First-principles data

Crystal & Case & Theory & Remark & Change in energy once the other metal atoms can change sites [eV] \\
\hline
(110) CuBr surface & vacancy left by removing a top Cu atom (originally bonded to 3 Br) and 1 Br, in-plane supercell area: 1.78 nm2 & r2SCAN+rVV10 & not checked against measurements; the whole slab distorted, so it may not be the real surface & -0.13 \\